DFT results

| crystal | symmetry | theory | average distance from each atom to its closest neighbor [Å] | cell parameter a [Å] | lattice constant c [Å] | avg. distance from Lu to its 12 NNs [Å] |
|---|---|---|---|---|---|---|
| LuSc | P-6m2 | DFT (PBEsol) | 3.259 | 3.377 | 5.222 | 3.318 |